DFT results

r2SCAN-D4//ωB97X-D3(BJ) predicts that the gas-phase dissociative electron attachment e⁻ + Rh(MeCp)(cod) → Rh(cod) + MeCp⁻ (cod: 1,5-cyclooctadiene) (remark: not checked against measurements) has a thermochemical threshold energy at 0 K of 2.34 eV.

HSE06 on r2SCAN+rVV10 geometries predicts that 5-layer MoS2 with AbA CaC AcA CbC BcB stacking (atomic planes listed from the bottom, A/B/C for anions and a/b/c for cations) (remark: not checked against measurements) has a conduction band minimum relative to the vacuum above (at K) of -4.270 eV, a share of the conduction band minimum on layer 1 from the bottom of 0.00 %, a share of the conduction band minimum on layer 2 from the bottom of 50 %, a share of the conduction band minimum on layer 3 from the bottom of 50 %, a share of the conduction band minimum on layer 4 from the bottom of 0.00 % and a share of the conduction band minimum on layer 5 from the bottom of 0.00 %.

r2SCAN gives tetragonal Pt2Si (diplatinum silicide) (I4/mmm) ([110] tensile deformation with full transverse and shear relaxation) a transverse strain (along [001], at 1% tensile strain) of -0.6 %, a transverse strain (along [001], at 1.75% tensile strain) of -1.1 % and a transverse strain (along [001], at 2.1% tensile strain) of -1.4 %.

HSE06-D3(BJ)//r2SCAN+rVV10 predicts that the etch step (*Si)2(*SiF)Si• + Br2(g) → (*Si)2(*SiF)SiBr + Br(g) (the dangling bond taking Br from Br2) on Si(100)-(2×1), with one F on each dimer atom (1.18 nm² cell) (remark: this method missed its lab check on barriers; no saddle was found; other bonds change too; semilocal DFT tends to lower or remove radicals' barriers) has an overall barrier (largest rise from any state to a later one, desorption included) of 1.73 eV.

LAK + defect scattering theory gives substitutional cobalt on the copper site in tetragonal CuAl2 (copper dialuminide) (I4/mcm) (remark: not checked against measurements) a residual resistivity in the dilute limit (averaged over directions) of 3.43 μΩ cm per at.%.

HSE06 ΔSCF on r2SCAN+rVV10 geometries predicts that an O atom (in C4H10AlO; bonded to C and Al, and to Al of the surface) of reacted AlMe2(OiPr) (split into C4H10AlO (on Al and O) and CH3 (on Al)) on clean α-Al2O3(0001) surface (coverage 0.73 × 10¹⁴ cm⁻²) (remark: not checked against measurements; other products may be lower) has a core-level O 1s binding-energy shift (relative to O bonded to C and Al in gaseous AlMe2(OiPr)) of 0.77 eV.

ωB97X-D3(BJ) gives gaseous GaMe2Cl⁻ (doublet, anion of: chlorodimethylgallium) a Hirshfeld charge on the Ga atom of 0.07 e, a Hirshfeld charge on each methyl ligand of -0.32 e, a Hirshfeld charge on the Cl atom of -0.44 e, a Hirshfeld spin population on the Ga atom of 0.72, a Hirshfeld spin population on each methyl ligand of 0.11 and a Hirshfeld spin population on the Cl atom of 0.06.

ωB97M-V/SMD//B3LYP-D4 with 12 explicit outer waters and a learned potential's vibrations predicts that the aqueous conversion of [Ce(NH2OH)(H2O)7]³⁺ (square antiprismatic, doublet, ligand bound by 1 O on N, protonated at amine N) to [Ce(NH2OH)(H2O)8]³⁺ (capped square antiprismatic, doublet, ligand bound by 1 O on N, protonated at amine N) (balanced by liquid water; ligand, in any protonation state: hydroxylamine) (remark: not checked against measurements; unsure by about 10 kJ/mol) has a standard Gibbs energy change at 25 °C of 10.0 kJ/mol.

r2SCAN with HSE06 band edges predicts that H on As's site in cubic BAs (F-43m) (remark: a lower state may be missing) has a transition level above valence band (0/-1) of 0.93 eV and a transition level below conduction band (0/-1) of 0.89 eV.

rev-vdW-DF2 gives splitting of chemisorbed CH2OH into adsorbed HCHO and a hydrogen adatom on Si-terminated C54-type TiSi2(111) (remark: not checked against measurements) a reaction energy (each species adsorbed separately) of -0.62 eV.

DD-PBE0 gives nitrogen substituting for oxygen in amorphous InGaZnO4 generated with a cooling rate of 3 K/ps (site: O, original bonds: O–Ga 1.89 Å, O–Ga 1.89 Å, O–Ga 1.92 Å) (remark: a learned potential made the glass; not checked against measurements, and a related check on crystals missed; a single hole may be bound too weakly; one site in one model; includes a lasting rearrangement of the glass) an effective correlation energy U of -0.59 eV.

r2SCAN+rVV10 gives ZnEt2 adsorbed on fluorinated anatase TiO2(101), with 5.2 terminal F and 5.2 bridging F per nm² (coverage 0.86 per nm², intact) (remark: the gap nearly closes, so it's sensitive to the cell and method) a net Bader charge on the adsorbate of 0.90 e, a vacuum level shift on adsorption of -1.63 eV and a magnitude of the adsorbate's Hirshfeld spin moment of 1.01 μB.

r2SCAN+rVV10 predicts that the etch step (*O)3SiBr + HCl(g) → (*O)3SiCl + HBr(g) (HCl replacing Br) on low-cristobalite SiO2(101) carrying 4.9 single silanol (≡Si–OH) sites per nm² (1.63 nm² supercell) has a Si-Cl distance at the transition state (a bond that the reaction forms) of 2.43 Å, a Br-H distance at the transition state (a bond that the reaction forms) of 1.68 Å, a Cl-H distance at the transition state (a bond that the reaction breaks) of 1.53 Å, a Si-Br distance at the transition state (a bond that the reaction breaks) of 2.72 Å and a lower bound on the transition state's imaginary frequency of 258 cm-1.

r2SCAN+rVV10 predicts that the reaction O(surface) + H2S(g) → S(surface) + H2O(g) on initially clean monoclinic HfO2(-111) with 10.7 O atoms per nm² replaced by S (surface unit cell of 1.31 nm²) (remark: not checked against measurements; a rebuilt layer, which a real surface needn't reach) has a mean reaction energy (from zero up to this coverage) of 0.54 eV and a mean reaction energy (from 6.9 per nm² up to this coverage) of 0.99 eV.

r2SCAN gives Ti at the Σ5 (001) twist boundary in body-centred cubic Mo (A = 0.99 nm² per solute) (remark: not checked against measurements) a free-surface segregation energy from a substitutional site in bulk Mo (negative if bound) (solute at its most stable site on either fracture surface) of -0.17 eV.

LDA gives antipolar orthorhombic ZrO2 (space group Pbca) in which yttrium and titanium substitute for 12.5% and 6.25% of the cations, respectively, and 3.12% of the oxygen sites are left empty to compensate (0 GPa, Zr26Y4Ti2O62 quasirandom supercell, single configuration) (remark: not checked against measurements; the polar phase is strongly distorted) an energy relative to the polar Pca21 phase of 2.6 meV per formula unit.

DD-PBE0 on HSE06 geometries predicts that substitutional nitrogen on the oxygen site in monoclinic HfZrO4 (HZO) (Pc) (ferroelectric orthorhombic phase with alternating (001) planes of Hf and Zr, q = 0, S = 1/2, at the O site neighboring 2 Hf and 1 Zr at 2.11 Å on average, near-C1 symmetry) (remark: this charge is never the stable one) has a net spin on all the Hf atoms of -0.01 electrons, a net spin on all the N atoms of 0.83 electrons, a net spin on all the O atoms of 0.18 electrons and a net spin on all the Zr atoms of -0.01 electrons.

ωB97M-V//ωB97X-D3(BJ) gives ion-pair production in the gas phase (e + BCl2(AsH3) → BCl(AsH3)⁺ + Cl⁻ + e) (remark: not checked against measurements) a thermochemical threshold energy at 0 K of 7.54 eV.

rev-vdW-DF2//r2SCAN+rVV10 predicts that the reaction Sr* + 2 F* + Hacnac(g) → Sr vacancy + SrF(acnac)(g) + HF(g) (acnac = 4-iminopent-2-en-2-olate) at a top Sr atom (originally bonded to 7 F) on (111) surface of SrF2 (surface unit cell of 1.29 nm²) (remark: r2SCAN+rVV10 missed its lab check on which materials etch) has an overall reaction energy per atom removed of 6.24 eV.

PBEsol predicts that orthorhombic In2NiY (Cmcm) (DFT-r2SCAN optimised structure, a0 < c0 < b0) has a ballistic conductance per area (across the (001) plane) of 0.314 ×10¹⁵ S/m², a ballistic conductance per area (across the (100) plane) of 0.462 ×10¹⁵ S/m², a ballistic conductance per area (across the (010) plane) of 0.327 ×10¹⁵ S/m², a ballistic conductance per area (across the (110) plane) of 0.452 ×10¹⁵ S/m², a ballistic conductance per area (across the (101) plane) of 0.435 ×10¹⁵ S/m² and a ballistic conductance per area (across the (011) plane) of 0.354 ×10¹⁵ S/m².

B2GP-PLYP-D3(BJ)//ωB97X-D3(BJ) predicts that the gas-phase dissociative ionization e⁻ + AuMe(NH3) → Au(NH3) + CH3⁺ + 2 e⁻ (remark: not checked against measurements) has a thermochemical threshold energy at 0 K of 13.14 eV.

LC-ωPBE-D3(BJ)/SMD//B3LYP-D4 gives Si–Ge bond cleavage in SiH2(GeH3)-GeH3 (SiGe cluster model) by HF with acetic acid in aqueous solution (with 3 extra water molecules treated explicitly, 1 mol L⁻¹ preassembled etchant, via an associative pathway) (remark: this method missed its lab check) a Gibbs energy of the reactant complex relative to the separated reactants (25 °C) of 34.0 kJ/mol, a Gibbs energy of the first transition state relative to the separated reactants (Si-F forms and 2 H transfers, 25 °C) of 78.2 kJ/mol, a Gibbs energy of the first intermediate relative to the separated reactants (adduct, 25 °C) of 80.9 kJ/mol, a Gibbs energy of the second intermediate relative to the separated reactants (with the bond broken and a new group on the center, 25 °C) of 111.2 kJ/mol and a Gibbs energy of the product complex relative to the separated reactants (25 °C) of -33.3 kJ/mol.

B3LYP-D4/C-PCM predicts that the first intermediate in the aqueous cleavage of the Si-O bond of Si(OSiH3)(OH)2-OSiH3 (a cluster model of SiO2) by HF with acetic acid (3 further explicit waters, etchant at 1 mol/L, its parts already together, associative path; at this point: adduct) has a Si-O distance (bond to the leaving group) of 1.784 Å, a Si-F distance (new bond) of 1.714 Å and an angle between the new bond and the bond to the leaving group of 179 degrees.

r2SCAN predicts that antipolar HfO2 (orthorhombic, Pbca, No. 61) with site occupancies of 3.12% Ta (cation) and 1.56% N (anion) (0 GPa, Hf31TaO63N quasirandom supercell, single configuration) (remark: not checked against measurements) has an energy relative to the polar Pca21 phase of -14.7 meV per formula unit.

r2SCAN-D4//ωB97X-D3(BJ) gives the gas-phase ion-pair formation e⁻ + nBuNH2 → nBu⁺ (rearranged) + NH2⁻ + e⁻ (parent molecule: butylamine) (remark: not checked against measurements) a thermochemical threshold energy at 0 K of 9.82 eV.

HSE06 predicts that a near-interface C dangling bond with three Si back-bonds at SiO2 on both polar faces of 4H-SiC, in model 4 (0.8 Å into the 4H-SiC from interface 2, the C face, (000-1), of 4H-SiC against SiO2, total charge 0, reaction: C• + H2 → C-H + H) (remark: one path at one site in one model; this method missed its lab check) has an energy of the initial state relative to the neutral dangling bond alone and H2 in the gas of 0.26 eV, an energy of the transition state relative to the neutral dangling bond alone and H2 in the gas of 0.65 eV, an energy of the final state relative to the neutral dangling bond alone and H2 in the gas of 0.29 eV and a reaction energy from separated reactants to separated products of 0.10 eV.

scalar-relativistic CCSD(T) gives a pair of neutral Ar and Ga atoms in vacuum (lowest electronic state found, relative to the separated-atom limit) (remark: not checked against measurements) an interaction energy (0.4 Å apart) of 1992.4 eV, an interaction energy (0.45 Å apart) of 1466.5 eV, an interaction energy (0.5 Å apart) of 1088.6 eV, an interaction energy (0.6 Å apart) of 586.5 eV, an interaction energy (0.7 Å apart) of 336.1 eV and an interaction energy (0.8 Å apart) of 207.8 eV.

RPBE gives 2-atom gold cluster on the (0001) surface of ruthenium (lowest-energy structure found, unreacted with the surface) (remark: the same calculation in r2SCAN+rVV10 missed its lab check) a binding energy per atom against isolated adatoms (positive if bound) of -0.01 eV, an energy to detach one atom as an isolated adatom of -0.01 eV, an energy per atom relative to the bulk metal of -0.29 eV and a binding energy per atom against free atoms (positive if bound) of 2.74 eV.

PBE0-D3(BJ) predicts that the gas-phase reaction In(NEt2)3 + HF → InF(NEt2)2 + HNEt2 (remark: not checked against measurements) has a reaction enthalpy at 298 K of -66.2 kJ/mol and a reaction entropy at 298 K and 1 bar of 51 J/(mol K).

r2SCAN ΔSCF on HSE06 geometries predicts that a Si atom (bonded to 4 O at 1.60 to 1.65 Å; 4.8 Å from the defect's centre; 3.0 Å into the amorphous SiO2 from the interface) at interstitial H (charge +1; 4.8 Å into the amorphous SiO2 from the interface) in a stack of SiO2 on Si(001) (model 3) (remark: atoms' shifts narrowly missed their lab check; one small model of the interface; the frozen core made Si's shifts 12% too large in test molecules) has a core-level Si 2p binding-energy shift (relative to the same atom without the defect) of 0.70 eV.

PBE0-D3(BJ)//ωB97X-D3(BJ) gives the gas-phase electron–CrOCl4 collision process yielding the CrOCl3⁺ fragment ion, a neutral Cl atom and 2 free electrons (remark: not checked against measurements; the double hybrid and the other functionals disagree) a thermochemical threshold energy at 0 K of 10.80 eV.

PBEsol gives wurtzite ZnO containing 4.17 at.% strontium relative to total cations (σ = 0, Zn46Sr2O48 SQS (one configuration), lowest path found for P reversal of 48 f.u., no constraint on the path) (remark: not checked against measurements) a switching barrier of 52.5 meV per formula unit.